fluorinated monoclinic HfO2(001), with 7.6 bridging F per nm², surface O atom (bonded to 2 Hf, and to Hf of the adsorbate; 0.2 Å below the adsorbate-free surface's top heavy atom) beside intact adsorbed HfCl4, coverage 0.95 per nm² | r2SCAN+rVV10 (remark: one of several forms of this termination; the surface is metastable, as it has a lower form) | d(O–Hf) 2.05 Å | r(O_surf–Hf_ads) 2.06 Å